Calculated properties

crystal, case, theory, remark, result
substitutional Zn impurity at a lattice site 3.7 Å beneath the (110) surface of Cu, -, RPBE on rescaled rev-vdW-DF2 geometries, the same calculation in rev-vdW-DF2 missed its lab check on pure metals, "ΔE_sub (Zn from Zn(s), Cu to Cu(s)) -0.21 eV"
Al in place of one Si atom 5.4 Å below the Si-terminated C49-TiSi2(021) surface, axes a < c < b, rev-vdW-DF2, this method missed its lab check on pure metals; the real surface would probably be partly covered by its own adatoms, "ΔE_sub (Al from Al(s), Si to Si(s)) 0.35 eV"
Ni in place of one Al atom in the top plane of the Al-terminated Al3Ta(110) surface, -, BEEF-vdW on rescaled rev-vdW-DF2 geometries, the same calculation in rev-vdW-DF2 missed its lab check on pure metals, "substitutional defect formation energy E_f (μ_Ni from ferromagnetic bulk Ni, μ_Al from bulk Al) 0.38 eV; impurity segregation energy, E(this site) − E(same site type 5.3 Å deep) 0.17 eV"
tetragonal WSi2(112) slab with one atom of its terminating Si plane replaced by Mo, -, BEEF-vdW on rescaled rev-vdW-DF2 geometries, the same calculation in rev-vdW-DF2 missed its lab check on pure metals, "ΔE_sub (Mo from Mo(s), Si to Si(s)) 1.77 eV; impurity segregation energy, E(this site) − E(same site type 4.4 Å deep) -0.29 eV"
substitutional Ge impurity at a lattice site 2.1 Å beneath the (0001) surface of Ru, -, rev-vdW-DF2, this method missed its lab check on pure metals, "ΔE_sub (Ge from Ge(s), Ru to Ru(s)) 0.19 eV; impurity segregation energy, E(this site) − E(same site type 4.2 Å deep) -0.12 eV"
Hf in place of one Si atom 2.5 Å below the Si-terminated tetragonal MoSi2(112) surface, -, RPBE on rescaled rev-vdW-DF2 geometries, the same calculation in rev-vdW-DF2 missed its lab check on pure metals, "ΔE_sub (Hf from Hf(s), Si to Si(s)) 0.96 eV; impurity segregation energy, E(this site) − E(same site type 4.4 Å deep) -0.21 eV"
substitutional Ru at a lattice site 2.2 Å below the stepped Ir(211) surface, -, RPBE on rescaled rev-vdW-DF2 geometries, the same calculation in rev-vdW-DF2 missed its lab check on pure metals, "ΔE_sub (Ru from Ru(s), Ir to Ir(s)) -0.21 eV; impurity segregation energy, E(this site) − E(same site type 4.6 Å deep) -0.04 eV"
As_Al defect 4.3 Å beneath the Al/Rh-terminated (110) surface of RhAl, -, rev-vdW-DF2, this method missed its lab check on pure metals, "E_subst for As replacing Al, with μ(As) = E(AsH3, gas) − (3/2)E(H2, gas) and μ(Al) = E(solid Al) per atom 1.77 eV"
substitutional C at the Zr site 1.1 Å below the Si-terminated ZrSi2(021) surface, "axes c < a < b, C relaxes off the site", BEEF-vdW on rescaled rev-vdW-DF2 geometries, "the same calculation in rev-vdW-DF2 missed its lab check on pure metals; metastable, as a structure with a displaced host atom lies lower", "reaction energy for C substitution on the Zr site, consuming CH4(g) and producing 2 H2(g) and Zr(s) 5.70 eV; impurity segregation energy, E(this site) − E(same site type 4.6 Å deep) -0.83 eV"
"B_Si in NiSi(111) (Ni/Si-terminated, site depth 0.3 Å)", indexed with b < a < c, rev-vdW-DF2, this method missed its lab check on pure metals, "E_subst for B replacing Si, with μ(B) = E(BH3, gas) − (3/2)E(H2, gas) and μ(Si) = E(solid Si) per atom 0.36 eV; impurity segregation energy, E(this site) − E(same site type 4.9 Å deep) 0.10 eV"
substitutional As at a top-layer Si site of the Si/Ti-terminated Ti5Si3(0001) surface, -, BEEF-vdW on rescaled rev-vdW-DF2 geometries, the same calculation in rev-vdW-DF2 missed its lab check on pure metals, "E_subst for As replacing Si, with μ(As) = E(AsH3, gas) − (3/2)E(H2, gas) and μ(Si) = E(solid Si) per atom -1.92 eV; impurity segregation energy, E(this site) − E(same site type 5.1 Å deep) -0.91 eV"
O in place of one Si atom 2.7 Å below the Si-terminated IrSi(011) surface, "axes b < a < c, O relaxes off the site", rev-vdW-DF2, this method missed its lab check on pure metals, "substitution energy of O for Si (O referenced to gas-phase H2O minus H2, Si to solid Si) 5.01 eV; impurity segregation energy, E(this site) − E(same site type 4.5 Å deep) 0.26 eV"